First-principles data

La3SbBiAs (C2/c), at 1 GPa | r²SCAN+SOC | density of states N(E) averaged over approximately EF ± 0.4 eV: 0.166 states/eV per atom
CaThF6 (No. 225) | DFT (PBEsol) | average volume per atom: 22.4 Å3/atom